Calculated properties

Formula	Space group	Method	Calculated E_g^dir [eV]
Y₄HfGe₃O₁₄	R3̄m, #166	LDA+U	3.695